Calculated properties

Within PBEsol ΔSCF on r2SCAN+rVV10 geometries, a C atom (in C3H9O3Si; bonded to 2 H, O and Si) of the adsorbed product of the step O-SiMe3* + O3 → O-SiMe2(CH2-OOOH)* (earlier: SiMe3(NMe2) binds at O-H and loses NMe2 as HNMe2) on (101) face of alpha-cristobalite SiO2 carrying 4.9 hydroxyls per square nanometre as single silanols (coverage 0.61 × 10¹⁴ cm⁻²) (remark: its lab check passed, but had no case like this; the product may have lower forms) is found to have a BE(C 1s) relative to E_vac of the surface prior to adsorption (single-line experimental calibration) of 291.36 eV.